When rhombohedral P1 Se2 Sn2 [No. 166] (+1.6% axial strain along [11-20] at fixed cross-section) is calculated with r2SCAN+D3(BJ), the density of states within about 0.2 eV of the Fermi energy is 0.217 states/eV per atom, the strain energy Es is 2.201 meV/atom and the uniaxial tensile stress (negative in compression) is 1.736 GPa.
When Ir8Ge [I4/mmm] is calculated with MS1, the calculated energy band gap is 0.0 eV.